Computed values

strontium bismuth oxide (SrBiO3) (P2_1/c, monoclinic), (11-3) slab | r2SCAN+rVV10 | surface energy 0.88 J/m²
BaCO3 (R3m), (01-12) surface | r2SCAN (remark: may be polar) | surface energy 0.53 J/m²
zirconium tantalum boride (Zr2TaB6) (P6/mmm, hexagonal), (11-26) slab | r2SCAN | surface energy 2.63 J/m²
lithium magnesium indium telluride (LiMg2InTe4) (I-42m, tetragonal), (102) slab | r2SCAN | surface energy 0.37 J/m²
ScMg2Ag (Fm-3m), (331) surface | r2SCAN | surface energy 1.03 J/m²
SiF4 (I-43m, cubic), (321) slab | r2SCAN+rVV10 | surface energy 0.12 J/m²
Rb3K3Zn4Sn3Se13 (R3m, rhombohedral), (10-11) slab | r2SCAN+rVV10 (remark: may be polar) | surface energy 0.31 J/m²
YAP (YAlO3), (121) slab | r2SCAN+rVV10 | surface energy 1.90 J/m²
molybdenum aluminum germanide (Mo2AlGe3) (P1, triclinic), (010) slab | r2SCAN | surface energy 1.85 J/m²
BaBiO(BO3) (Pnma), (001) surface | r2SCAN+rVV10 | surface energy 0.57 J/m²
ordered HgSn0.5Si0.5As2 (I-4, tetragonal), (101) slab | r2SCAN+rVV10 | surface energy 0.67 J/m²
zirconium zinc nitride (Zr3ZnN) (Cmcm, orthorhombic), (001) slab | PBEsol | surface energy 2.02 J/m²